formula & space group & system & functional & remark & result \\
\hline
silicon diselenide & P2$_{1}$/c & -2% strain applied along the [010] axis & MACE-MPA-0 (machine-learned potential) & - & energy relative to the unstrained structure 0.683 meV/atom; uniaxial stress (+ tensile, − compressive) -0.392 GPa \\
zinc-blende CdSe & F-43m & +2.4% biaxial strain in the (110) plane & PET-OMAD-S (machine-learned potential) & - & energy relative to the unstrained structure 7.806 meV/atom; average in-plane stress (σ$_{xx}$ + σ$_{yy}$)/2 (tensile > 0) 1.848 GPa \\
cesium chromium telluride CsCrTe$_{2}$ & R3m & -0.5% (0001) biaxial strain & MACE-MPA-0 (machine-learned potential) & - & energy relative to the unstrained structure 0.343 meV/atom; average in-plane stress (σ$_{xx}$ + σ$_{yy}$)/2 (tensile > 0) -0.331 GPa \\
Fe$_{5}$Pt$_{2}$PdNi$_{2}$ intermetallic & P4/mmm & +2.4% (100) biaxial strain & PBEsol & doubtful & energy relative to the unstrained structure 18.20 meV/atom \\